At the LDA level, Mg₃BeS₂Se₂ (R3m) (remark: without LO-TO splitting) shows a highest phonon wavenumber at q = 0 (without LO–TO splitting) of 607 cm^-1.
At the PET-MAD-S 1.6+D3(BJ) (machine-learned potential) level, AsSeCl (C2/m) (pressure: 2 GPa) (remark: without LO-TO splitting) shows a highest phonon wavenumber at q = 0 (without LO–TO splitting) of 280 cm^-1.
At the GGA-PBEsol level, BaFCl (P-6m2) (remark: without LO-TO splitting) shows a highest phonon wavenumber at q = 0 (without LO–TO splitting) of 289 cm^-1.
According to GGA-PBEsol, Al2Se5 (I4/m) (remark: without LO-TO splitting) has a highest phonon wavenumber at q = 0 (without LO–TO splitting) of 399 cm^-1.
At the r²SCAN level, MgZn3S4 (Pm) (remark: without LO-TO splitting) shows a highest phonon wavenumber at q = 0 (without LO–TO splitting) of 370 cm^-1.
According to GGA-PBEsol, Cr2AlB (P63/mmc) (-0.8% uniaxial strain along [11-20]) (remark: without LO-TO splitting) has a highest phonon wavenumber at q = 0 (without LO–TO splitting) of 731 cm^-1.
At the r2SCAN+D3(BJ)-ATM level, LaBiSc₂O₆ (R3) (remark: without LO-TO splitting) shows a highest phonon wavenumber at q = 0 (without LO–TO splitting) of 686 cm^-1.
At the r²SCAN level, Mn2P (I4/mcm) (remark: without LO-TO splitting) shows a highest phonon wavenumber at q = 0 (without LO–TO splitting) of 501 cm^-1.
At the r²SCAN level, SrAl2S4 (I422) (+0.8% biaxial strain in the (110) plane) (remark: without LO-TO splitting) shows a highest phonon wavenumber at q = 0 (without LO–TO splitting) of 512 cm^-1.
According to PET-OMAD-S (machine-learned potential), In₃AlP₂Sb₂ (Cmm2) (remark: without LO-TO splitting) has a highest phonon wavenumber at q = 0 (without LO–TO splitting) of 366 cm^-1.
At the r²SCAN level, Ni2In-type dicobalt germanide (remark: without LO-TO splitting) shows a highest phonon wavenumber at q = 0 (without LO–TO splitting) of 322 cm^-1.
According to HSE06+D3(BJ), MgAcGeBr (R3̄m) (remark: without LO-TO splitting) has a highest phonon wavenumber at q = 0 (without LO–TO splitting) of 290 cm^-1.
At the rev-vdW-DF2 level, Sr₃CdS₄ (Pm3̄m) (remark: without LO-TO splitting) shows a highest phonon wavenumber at q = 0 (without LO–TO splitting) of 241 cm^-1.
According to GGA-PBEsol, CdInBiTe (R3m) (remark: without LO-TO splitting) has a highest phonon wavenumber at q = 0 (without LO–TO splitting) of 150 cm^-1.
At the GGA-PBEsol level, ordered Mg₀.₈₇₅Zn₀.₁₂₅ (Fm3̄m) (remark: without LO-TO splitting) shows a highest phonon wavenumber at q = 0 (without LO–TO splitting) of 276 cm^-1.
At the SevenNet-0 (machine-learned potential) level, AuAlF₆ (R3̄) (remark: without LO-TO splitting) shows a highest phonon wavenumber at q = 0 (without LO–TO splitting) of 570 cm^-1.